Simulation summary

Lu2OS2 (space group P2_1/c, monoclinic), under an applied pressure of 7.5 GPa by r2SCAN meta-GGA -> longest distance from Lu to its first shell of neighbours 2.205 Å, change in volume -6.248 %